First-principles data

HSE06 hybrid DFT run on CaF2 (space group Fm-3m, #225), rhenium incorporated on the calcium sublattice finished: ZPL position for electron capture by a center of charge +2 = 4.75 eV, lattice relaxation energy for electron capture by the +2 charge state = 1.45 eV, mean energy of the phonons coupled to electron capture by a center of charge +2 = 61 meV, lower bound on the HR factor for electron capture at charge +2 = 24.0, classical barrier height E_b for radiationless electron capture at defect charge +2 = 1.87 eV, vertical emission energy for radiative electron capture by the +2 state = 3.30 eV
HSE06 hybrid DFT run on Ga7AlAs8 (space group F-43m), Ru on Al's site, an ordered alloy finished: ZPL position for electron capture by a center of charge +1 = 0.81 eV
r2SCAN+rVV10 with HSE06 band edges run on Ge4SeS3 (space group P-1), interstitial O, an ordered alloy (remark: a lower state may be missing) finished: ZPL position for electron capture by a center of charge -1 = 0.96 eV, lattice relaxation energy for electron capture by the -1 charge state = 0.79 eV
DD-RSH-CAM run on zinc-blende GaP (space group F-43m, #216), calcium incorporated on the gallium sublattice (remark: a charge may not be stable; this method missed its lab check on levels) finished: ZPL position for electron capture by a center of charge 0 = 1.82 eV, lattice relaxation energy for electron capture by the 0 charge state = 0.32 eV, mean energy of the phonons coupled to electron capture by a center of charge 0 = 25 meV, lower bound on the HR factor for electron capture at charge 0 = 12.5, classical barrier height E_b for radiationless electron capture at defect charge 0 = 1.80 eV, vertical emission energy for radiative electron capture by the 0 state = 1.51 eV
r2SCAN with HSE06 band edges run on Aurivillius-phase SrBi2Ta2O9 (space group Cmc2_1, #36), ruthenium incorporated on the bismuth sublattice finished: E_ZPL (hole capture, initial charge +1) = 1.96 eV, Franck–Condon shift for hole capture at charge +1 = 0.76 eV, average vibrational quantum for hole capture by a center of charge +1 = 60 meV, lower bound on the Huang–Rhys factor S for hole capture in charge state +1 = 12.8, classical hole capture barrier (q = +1) = 0.47 eV, PL band width W(300 K) for hole capture by the +1 state = 0.56 eV
r2SCAN+rVV10 with HSE06 band edges run on ordered Ga0.5Al0.5Sb (space group P-4m2, #115), interstitial manganese, an ordered alloy (remark: a lower state may be missing) finished: ZPL position for electron capture by a center of charge +2 = 0.59 eV, lattice relaxation energy for electron capture by the +2 charge state = 0.09 eV, mean energy of the phonons coupled to electron capture by a center of charge +2 = 21 meV, lower bound on the HR factor for electron capture at charge +2 = 4.3, classical barrier height E_b for radiationless electron capture at defect charge +2 = 0.69 eV, emission linewidth at room temperature for electron capture by the +2 charge state = 0.17 eV
DD-RSH-CAM run on YAG (Y3Al5O12), interstitial potassium (remark: a lower state may be missing; the carriers may be the host's own; this method missed its lab check on levels) finished: E_ZPL (hole capture, initial charge 0) = 7.61 eV, Franck–Condon shift for hole capture at charge 0 = 1.20 eV, average vibrational quantum for hole capture by a center of charge 0 = 61 meV, lower bound on the Huang–Rhys factor S for hole capture in charge state 0 = 19.6, classical hole capture barrier (q = 0) = 8.57 eV, emission peak energy for radiative hole capture in charge state 0 = 6.41 eV
HSE06 hybrid DFT run on HfZrO4 (space group Cmmm), interstitial Pd (remark: a lower state may be missing; this method missed its lab check on levels) finished: ZPL position for electron capture by a center of charge +2 = 2.76 eV, lattice relaxation energy for electron capture by the +2 charge state = 1.50 eV, vertical emission energy for radiative electron capture by the +2 state = 1.26 eV, emission linewidth at room temperature for electron capture by the +2 charge state = 0.81 eV
r2SCAN with HSE06 band edges run on zinc-blende ZnS, vanadium incorporated on the zinc sublattice (remark: this method missed its lab check on levels) finished: E_ZPL (hole capture, initial charge 0) = 1.93 eV, Franck–Condon shift for hole capture at charge 0 = 0.47 eV, average vibrational quantum for hole capture by a center of charge 0 = 34 meV, lower bound on the Huang–Rhys factor S for hole capture in charge state 0 = 13.8, classical hole capture barrier (q = 0) = 1.12 eV, PL band width W(300 K) for hole capture by the 0 state = 0.39 eV
DD-RSH-CAM run on wurtzite CdS (space group P6_3mc, #186), bismuth incorporated on the sulfur sublattice (remark: this method missed its lab check on levels) finished: E_ZPL (hole capture, initial charge -1) = 1.83 eV, Franck–Condon shift for hole capture at charge -1 = 0.41 eV, average vibrational quantum for hole capture by a center of charge -1 = 22 meV, lower bound on the Huang–Rhys factor S for hole capture in charge state -1 = 18.8, classical hole capture barrier (q = -1) = 1.22 eV, emission peak energy for radiative hole capture in charge state -1 = 1.41 eV
r2SCAN+rVV10 with HSE06 band edges run on ordered AlSb0.5As0.5 (space group P-4m2, #115), cobalt incorporated on the aluminum sublattice, an ordered alloy (remark: this method missed its lab check on levels) finished: ZPL position for electron capture by a center of charge 0 = 0.78 eV, lattice relaxation energy for electron capture by the 0 charge state = 0.18 eV, mean energy of the phonons coupled to electron capture by a center of charge 0 = 33 meV, lower bound on the HR factor for electron capture at charge 0 = 5.3, classical barrier height E_b for radiationless electron capture at defect charge 0 = 0.52 eV, emission linewidth at room temperature for electron capture by the 0 charge state = 0.24 eV
r2SCAN with HSE06 band edges run on zircon-type ZrSiO4, iron incorporated on the silicon sublattice (remark: this method missed its lab check on levels) finished: ZPL position for electron capture by a center of charge 0 = 4.08 eV, lattice relaxation energy for electron capture by the 0 charge state = 1.17 eV, mean energy of the phonons coupled to electron capture by a center of charge 0 = 87 meV, lower bound on the HR factor for electron capture at charge 0 = 13.4, classical barrier height E_b for radiationless electron capture at defect charge 0 = 1.81 eV, emission linewidth at room temperature for electron capture by the 0 charge state = 0.78 eV
HSE06 hybrid DFT run on ordered Ga0.25Al0.75P (space group P-43m, #215), interstitial platinum, an ordered alloy (remark: a lower state may be missing; this method missed its lab check on levels) finished: ZPL position for electron capture by a center of charge +1 = 1.82 eV, lattice relaxation energy for electron capture by the +1 charge state = 0.41 eV, vertical emission energy for radiative electron capture by the +1 state = 1.41 eV, emission linewidth at room temperature for electron capture by the +1 charge state = 0.36 eV
DD-RSH-CAM run on zircon-type HfSiO4, gold incorporated on the hafnium sublattice finished: ZPL position for electron capture by a center of charge -1 = 5.59 eV, lattice relaxation energy for electron capture by the -1 charge state = 1.33 eV, mean energy of the phonons coupled to electron capture by a center of charge -1 = 89 meV, lower bound on the HR factor for electron capture at charge -1 = 15.0, classical barrier height E_b for radiationless electron capture at defect charge -1 = 3.41 eV, vertical emission energy for radiative electron capture by the -1 state = 4.26 eV
r2SCAN with HSE06 band edges run on InAl3P4 (space group P-43m), Re on Al's site, an ordered alloy finished: ZPL position for electron capture by a center of charge +1 = 1.39 eV, lattice relaxation energy for electron capture by the +1 charge state = 0.11 eV, emission linewidth at room temperature for electron capture by the +1 charge state = 0.18 eV
r2SCAN with HSE06 band edges run on ordered In0.5Al0.5P (space group P-4m2, #115), titanium incorporated on the indium sublattice (remark: this method missed its lab check on levels) finished: ZPL position for electron capture by a center of charge +1 = 1.30 eV, lattice relaxation energy for electron capture by the +1 charge state = 0.19 eV, mean energy of the phonons coupled to electron capture by a center of charge +1 = 40 meV, lower bound on the HR factor for electron capture at charge +1 = 4.6, classical barrier height E_b for radiationless electron capture at defect charge +1 = 1.67 eV, emission linewidth at room temperature for electron capture by the +1 charge state = 0.25 eV
HSE06 hybrid DFT run on ceria (CeO2) (space group Fm-3m), Hf on Ce's site finished: ZPL position for electron capture by a center of charge +3 = 2.69 eV, lattice relaxation energy for electron capture by the +3 charge state = 1.06 eV, mean energy of the phonons coupled to electron capture by a center of charge +3 = 91 meV, lower bound on the HR factor for electron capture at charge +3 = 11.7, classical barrier height E_b for radiationless electron capture at defect charge +3 = 0.62 eV, vertical emission energy for radiative electron capture by the +3 state = 1.62 eV
DD-RSH-CAM run on cubic SrTiO3 (space group Pm-3m), Ir on Ti's site (remark: a charge may not be stable) finished: ZPL position for electron capture by a center of charge +1 = 2.19 eV, lattice relaxation energy for electron capture by the +1 charge state = 0.87 eV, mean energy of the phonons coupled to electron capture by a center of charge +1 = 86 meV, lower bound on the HR factor for electron capture at charge +1 = 10.2, classical barrier height E_b for radiationless electron capture at defect charge +1 = 0.50 eV, vertical emission energy for radiative electron capture by the +1 state = 1.32 eV
HSE06 hybrid DFT run on rutile MgF2 (space group P4_2/mnm, #136), selenium incorporated on the fluorine sublattice (remark: not checked against measurements) finished: E_ZPL (hole capture, initial charge -1) = 5.84 eV, Franck–Condon shift for hole capture at charge -1 = 2.02 eV, average vibrational quantum for hole capture by a center of charge -1 = 45 meV, lower bound on the Huang–Rhys factor S for hole capture in charge state -1 = 45.0, classical hole capture barrier (q = -1) = 1.81 eV, emission peak energy for radiative hole capture in charge state -1 = 3.82 eV
DD-RSH-CAM run on ordered Mg0.25Zn0.75Se (space group P-43m, #215), interstitial nickel, an ordered alloy (remark: a lower state may be missing; this method missed its lab check on levels) finished: ZPL position for electron capture by a center of charge +2 = 1.81 eV, lattice relaxation energy for electron capture by the +2 charge state = 0.39 eV, vertical emission energy for radiative electron capture by the +2 state = 1.42 eV, emission linewidth at room temperature for electron capture by the +2 charge state = 0.35 eV
HSE06 hybrid DFT run on 2H-MoS2 (space group P63/mmc), Mn on Mo's site (remark: this method missed its lab check on levels) finished: ZPL position for electron capture by a center of charge 0 = 0.68 eV, classical barrier height E_b for radiationless electron capture at defect charge 0 = 1.08 eV, vertical emission energy for radiative electron capture by the 0 state = 0.60 eV
DD-RSH-CAM run on ordered inverse spinel Zn2SnO4 (space group P4_122, #91), tungsten incorporated on the zinc sublattice, on the 4a site with 6 O neighbours at a mean 2.13 Å (remark: a lower state may be missing) finished: ZPL position for electron capture by a center of charge +4 = 2.55 eV, lattice relaxation energy for electron capture by the +4 charge state = 1.05 eV, mean energy of the phonons coupled to electron capture by a center of charge +4 = 81 meV, lower bound on the HR factor for electron capture at charge +4 = 13.0, classical barrier height E_b for radiationless electron capture at defect charge +4 = 0.53 eV, vertical emission energy for radiative electron capture by the +4 state = 1.50 eV
DD-RSH-CAM run on ordered GeSe0.75S0.25 (space group P-1, #2), silicon incorporated on the sulfur sublattice, an ordered alloy (remark: may be too deep; a charge may not be stable) finished: ZPL position for electron capture by a center of charge -1 = 0.80 eV, lattice relaxation energy for electron capture by the -1 charge state = 0.15 eV, mean energy of the phonons coupled to electron capture by a center of charge -1 = 23 meV, lower bound on the HR factor for electron capture at charge -1 = 6.8, classical barrier height E_b for radiationless electron capture at defect charge -1 = 0.69 eV, vertical emission energy for radiative electron capture by the -1 state = 0.65 eV
r2SCAN+rVV10 with HSE06 band edges run on zinc-blende GaSb (space group F-43m), Ir on Ga's site (remark: an unsure finite-size correction) finished: E_ZPL (hole capture, initial charge -1) = 0.62 eV, Franck–Condon shift for hole capture at charge -1 = 0.09 eV, average vibrational quantum for hole capture by a center of charge -1 = 18 meV, lower bound on the Huang–Rhys factor S for hole capture in charge state -1 = 4.9, classical hole capture barrier (q = -1) = 0.77 eV, PL band width W(300 K) for hole capture by the -1 state = 0.16 eV
DD-RSH-CAM run on trigonal LiNbO3, erbium incorporated on the lithium sublattice finished: E_ZPL (hole capture, initial charge +1) = 5.12 eV, Franck–Condon shift for hole capture at charge +1 = 0.80 eV, average vibrational quantum for hole capture by a center of charge +1 = 95 meV, lower bound on the Huang–Rhys factor S for hole capture in charge state +1 = 8.4, classical hole capture barrier (q = +1) = 5.88 eV, emission peak energy for radiative hole capture in charge state +1 = 4.33 eV
HSE06 hybrid DFT run on cubic BP, manganese incorporated on the boron sublattice (remark: this method missed its lab check on levels) finished: E_ZPL (hole capture, initial charge -1) = 1.61 eV, Franck–Condon shift for hole capture at charge -1 = 0.11 eV, average vibrational quantum for hole capture by a center of charge -1 = 82 meV, lower bound on the Huang–Rhys factor S for hole capture in charge state -1 = 1.4, classical hole capture barrier (q = -1) = 5.03 eV, emission peak energy for radiative hole capture in charge state -1 = 1.50 eV
r2SCAN with HSE06 band edges run on rhombohedral perovskite LaAlO3, interstitial tantalum (remark: a lower state may be missing; the guest may have taken a host atom's site; an unsure finite-size correction) finished: E_ZPL (hole capture, initial charge +4) = 3.27 eV, Franck–Condon shift for hole capture at charge +4 = 0.81 eV, average vibrational quantum for hole capture by a center of charge +4 = 59 meV, lower bound on the Huang–Rhys factor S for hole capture in charge state +4 = 13.6, classical hole capture barrier (q = +4) = 1.86 eV, PL band width W(300 K) for hole capture by the +4 state = 0.57 eV
DD-RSH-CAM run on Al7BN8 (space group Cm, #8), lead incorporated on the boron sublattice, an ordered alloy (remark: a charge may not be stable; this method missed its lab check on levels) finished: E_ZPL (hole capture, initial charge 0) = 3.43 eV, Franck–Condon shift for hole capture at charge 0 = 0.96 eV, average vibrational quantum for hole capture by a center of charge 0 = 72 meV, lower bound on the Huang–Rhys factor S for hole capture in charge state 0 = 13.3, classical hole capture barrier (q = 0) = 1.59 eV, emission peak energy for radiative hole capture in charge state 0 = 2.47 eV
HSE06 hybrid DFT run on YAl3N4 (space group Cm), Ag on Al's site, an ordered alloy, on the 2a site with 4 N neighbours at a mean 1.96 Å finished: ZPL position for electron capture by a center of charge -1 = 2.39 eV, lattice relaxation energy for electron capture by the -1 charge state = 0.55 eV, mean energy of the phonons coupled to electron capture by a center of charge -1 = 67 meV, lower bound on the HR factor for electron capture at charge -1 = 8.2, classical barrier height E_b for radiationless electron capture at defect charge -1 = 1.54 eV, vertical emission energy for radiative electron capture by the -1 state = 1.84 eV
HSE06 hybrid DFT run on cubic BAs (space group F-43m), Ir on B's site finished: ZPL position for electron capture by a center of charge +1 = 1.14 eV
DD-RSH-CAM run on rhombohedral YOF, rhenium incorporated on the yttrium sublattice (remark: a charge may not be stable) finished: E_ZPL (hole capture, initial charge +1) = 4.79 eV, Franck–Condon shift for hole capture at charge +1 = 2.08 eV, average vibrational quantum for hole capture by a center of charge +1 = 66 meV, lower bound on the Huang–Rhys factor S for hole capture in charge state +1 = 31.4, classical hole capture barrier (q = +1) = 0.88 eV, emission peak energy for radiative hole capture in charge state +1 = 2.71 eV
HSE06 hybrid DFT run on rhombohedral BaTiO3 (space group R3m, #160), scandium incorporated on the barium sublattice (remark: this method missed its lab check on levels) finished: E_ZPL (hole capture, initial charge 0) = 3.56 eV, Franck–Condon shift for hole capture at charge 0 = 1.00 eV, average vibrational quantum for hole capture by a center of charge 0 = 74 meV, lower bound on the Huang–Rhys factor S for hole capture in charge state 0 = 13.4, classical hole capture barrier (q = 0) = 1.65 eV, emission peak energy for radiative hole capture in charge state 0 = 2.56 eV